DFT results

Compound	Symmetry	Case	Theory	Result
BaAu2	P6/mmm	(0001) surface, ending in half a plane of Ba over 2 Au	r2SCAN	out-of-plane displacement of outer barium atoms (positive away from the slab centre) -0.36 Å
GaMg$_2$PN$_4$	Pmn2$_1$	H at an interstitial site (H$_{i}$)	DD-RSH-CAM	(+/-) CTL above the VBM 3.42 eV; (+/-) CTL below the CBM 1.48 eV
Sr$_2$NBr(10$\bar{1}$1) surface	R$\bar{3}$m	a half layer of Br termination above Sr, from the bulk band edges	r2SCAN	E$_{vac}$ − E$_{CBM}$ 1.2 eV
VNi$_3$Te$_2$Se$_2$(110) surface	Cmm2	a half layer of Ni termination above Te	r2SCAN	out-of-plane displacement of outer nickel atoms (positive away from the slab centre) -2.64 Å